Simulation summary

compound  space group  case  method  remark  result
Co₂Ni₂InSb  P6̄m2, no. 187  -  DFT (PBEsol)  not the ground state  bulk modulus B_0 162 GPa
AgCu4Bi  F-43m  Pt substituting for Ag, 1 in 4  r2SCAN+rVV10+SOC  doubtful  substitution energy E_sub -0.06 eV
SnSi4C2Ge3  Imm2  (100) surface, 7.0 Å film  PET-MAD-S 1.6 (machine-learned potential)  -  specific surface energy 1.04 J m⁻²
BaIrGe  P2₁3, no. 198  -  DFT (PBEsol)  -  density of states within about 0.4 eV of the Fermi energy 0.628 states/eV per atom; G_Hill 14.47 GPa; Hill-averaged Young's modulus 40.80 GPa; stiffness matrix element C11 91.47 GPa; stiffness matrix element C12 68.11 GPa; stiffness matrix element C44 16.69 GPa
La2PdZn  P21/m  -  MS-PBEl  -  density of states within about 0.2 eV of the Fermi energy 0.865 states/eV per atom
(100)-oriented Sr₂MgRhO₆ surface  I4/m, no. 87  d_slab = 11.0 Å  hybrid DFT (HSE06)  not the ground state; doubtful  IP 5.53 eV
WMoS₂Te₂  P2/m, no. 10  2D sheet, 2 layers thick  HSE06+D3  -  cleavage energy 0.36 J m⁻²
PdSeS  P3m1, no. 156  -  HSE06+D3(BJ)  -  density of states within about 0.4 eV of the Fermi energy 0.244 states/eV per atom
Cd5HgO6  C2/m  (010) surface, 15.0 Å film  hybrid DFT (HSE06)  -  WF 5.09 eV
CoNb₃S₆  P6₃22, no. 182  substitutional Cu impurity at the Co site (Cu_Co), 1 of 4 replaced  DFT (r2SCAN)  -  density of states within about 0.4 eV of the Fermi energy 0.423 states/eV per atom
(110)-oriented RuIr₂Co surface  P4/mmm, no. 123  d_slab = 3.8 Å  DFT (PBEsol)  -  specific surface energy 3.31 J m⁻²
TiSn₂TaS₈  P2/m, no. 10  2D sheet, 2 layers thick  r2SCAN+D3(BJ)-ATM  -  cleavage energy 0.27 J m⁻²
RbNaCdO₂  C2/c, no. 15  -  DFT (LDA)  -  electron effective mass 0.27 m_e
Ca₂Zn₃Al  Cm, no. 8  substitutional Ag impurity at the Zn site (Ag_Zn) (site 1 of 3), with 16.7% silver  TASK  -  density of states within about 0.4 eV of the Fermi energy 0.378 states/eV per atom
(100)-oriented YAsO surface  Imm2, no. 44  d_slab = 9.8 Å  hybrid DFT (HSE06)  doubtful: the cell's symmetry or starting geometry may have kept it from a lower structure  WF 4.05 eV
Ir₃Co₄  I4/mmm, no. 139  -  DFT (PBEsol)  -  magnetization M 0.88 μB per atom
Cu2HgGeS3Se  Cm  Te substituting for Se, 1 in 4  GAM  doubtful: it includes the strain energy of another functional's geometry  substitution energy E_sub 0.47 eV
In₅Al₂P₇  P1, no. 1  substitutional Mg impurity at the In site (Mg_In) (site 3 of 5), 1 of 10 replaced  hybrid DFT (HSE06)  -  substitution energy E_sub 0.61 eV
SC16 GaAs  Pa-3  Fe substituting for Ga, 1 in 16  DFT (PBEsol)  doubtful: the moment doesn't fit the electron count, so bands are partly filled on this k-mesh  calculated occupied-unoccupied gap 0.000 eV
(112̄0)-oriented CdGaAsS surface  R3m, no. 160  d_slab = 12.1 Å  DFT (LDA)  -  IP 5.60 eV
Rb₆Ag₃Cr₃Se₂Cl₁₆  P1, no. 1  near configuration  PBEsol+DMFT  -  max. long-lived d moment (PM state) 3.224 μB; largest instantaneous d-shell magnetic moment 3.402 μB
RhPd2In4  I4/mmm  -  vdW-DF3-opt2  -  density of states within about 0.4 eV of the Fermi energy 0.497 states/eV per atom
SrCa₅Se₆  P6̄2m, no. 189  -  DFT (PBEsol)  -  ΔH_f -1.91 eV/atom
(010)-oriented Ba₂Ag₂Sn surface  C2/c, no. 15  d_slab = 6.3 Å  r2SCAN+D3(BJ)  -  WF 2.43 eV
(110)-oriented Zr₄CoPd surface  P4/mcc, no. 124  d_slab = 9.1 Å  r2SCAN+rVV10  -  density of states within about 0.2 eV of the Fermi energy 1.003 states/eV per atom
LiFePb2O6  -  (010) film, about 8 Å thick (on the ordered crystal's own axes), with Sn for the outermost Pb  BEEF-vdW  -  magnetization M 0.41 μB per atom
WGe₂  I4/mmm, no. 139  substitutional Pt impurity at the W site (Pt_W), 1 of 9 replaced  BLYP  -  density of states within about 0.4 eV of the Fermi energy 0.291 states/eV per atom
(100)-oriented KGaPo₂ surface  I4/mcm, no. 140  d_slab = 8.7 Å  r2SCAN+D3(BJ)-ATM+SOC  doubtful: it includes the strain energy of another functional's geometry  specific surface energy 0.29 J m⁻²
LaCu₂GaGe  P4/nmm, no. 129  substitutional Al impurity at the Ga site (Al_Ga), with 25% aluminum  DFT (PBEsol)  -  density of states within about 0.4 eV of the Fermi energy 0.416 states/eV per atom
K₂Sr₂Ge₂O₇  P3̄, no. 147  -  DFT (PBEsol)  -  V/N 18.1 Å^3/atom
PdPtF₈  Imm2, no. 44  -  DFT (PBEsol)  -  ΔH_f -1.22 eV/atom
Ba2AuO4  I4/mmm  (001) surface, 12.9 Å film  HSE12s  -  calculated electronic band gap 0.00 eV